First-principles data

unsupported 6-cation-layer ZrO₂ (100) slab cleaved from the centrosymmetric orthorhombic Pbcn phase, planes indexed in a 5.0 × 5.6 × 5.2 Å lattice, strained by -1.5% along both in-plane axes, bare surfaces / one-shot HSE06 on r²SCAN+rVV10 orbitals and geometries (remark: not checked against measurements; the Pbcn crystal isn't quite a minimum; the film left that phase as it relaxed, and what it became depends on the search; the k-mesh can miss a band edge) / IP (average of both sides): 8.39 eV / average electron affinity (EA) of the top and bottom surfaces: 3.29 eV / theoretical E_gap (counting any surface states): 5.1 eV
polar o-phase (Pca21) HfO₂ (101) film with 8 layers of metal ions and vacuum on both sides, clean slab at +1.5% equibiaxial strain, polar axis along [001] / one-shot HSE06 on r²SCAN+rVV10 orbitals and geometries (remark: not checked against measurements; it may have no barrier to the lower form; only metastable; the k-mesh can miss a band edge) / ionisation potential at the positive polar surface: 5.43 eV / VBM depth below the vacuum level of the negative polar face: 7.54 eV / EA (positive polar face): 1.58 eV / electron affinity (EA) on the face with negative polarisation charge: 3.70 eV / theoretical E_gap (counting any surface states): 3.9 eV
freestanding (111)-oriented monoclinic Hf₀.₅Zr₀.₅O₂ (P21/c) thin film with a thickness of 5 cation layers, alternating Hf and Zr planes, 3 HCl adsorbed per 49 Å² cell on each surface / r²SCAN+rVV10 (remark: not checked against measurements; sensitive to the arrangement of H; the k-mesh can miss a band edge) / ionisation energy I measured to the upper of the slab's two vacuum levels: 8.04 eV / ionization potential (IP) at the face with the lower vacuum level: 7.18 eV / χ (face with higher E_vac): 4.64 eV / lower-vacuum-level-side electron affinity: 3.79 eV / theoretical E_gap (counting any surface states): 3.4 eV